Simulation summary

According to GGA-PBEsol, ilmenite-type MgSiO₃ has a calculated energy band gap of 6.02 eV. Measurements on MgSiO3 (enstatite, Pbca) find a band gap of 8.8 eV (300 K, normal-incidence specular reflectance). According to HSE, orthorhombic MgCrO₄ (space group Cmcm) has a calculated energy band gap of 3.78 eV. At the r2SCAN+rVV10 level, Ag2CuSbO4 (space group P4122) shows a calculated energy band gap of 0.00 eV. According to r²SCAN, orthorhombic Co₂Al (space group Pnma) (NM calculation) has a calculated energy band gap of 0.00 eV. At the r2SCAN+rVV10 level, TaPd2Se4 (space group Pmc21) shows a calculated energy band gap of 0.20 eV. According to HSE, InAl2BS6 (space group P31) has a calculated energy band gap of 3.10 eV. According to r2SCAN+U, K2TiF6 (space group P-3m1) has a calculated energy band gap of 5.57 eV. According to HSE, orthorhombic Li₅MgAl₃TiF₂₀ (space group Cmm2) has a calculated energy band gap of 6.48 eV. At the DD-RSH-CAM level, low-cristobalite AlPO₄ (space group C222₁) shows a calculated energy band gap of 11.02 eV. Experiment gives AlPO4 (phase not stated) an optical gap of 8.1 eV. According to r²SCAN, monoclinic Ta₃Fe₂Si (space group Pc) has a calculated energy band gap of 0.00 eV. At the r²SCAN level, InAl3O6 (space group P-1) shows a calculated energy band gap of 4.12 eV. According to HSE, trigonal YAlSiTe (space group P3m1) has a calculated energy band gap of 0.33 eV.